MoPt5Si in P4/mmm
functional: r²SCAN
volume: 15.4 Å³ per atom

LaOs2B2 in Fddd
functional: r²SCAN
volume: 15.4 Å³ per atom